Ga1 Li2 Sc1 Te4 (I-4) by r2SCAN meta-GGA => static dielectric constant 8.8
ordered Sr0.75Ca0.25S (Cmmm) by r2SCAN+D3(BJ)-ATM => static dielectric constant 10.6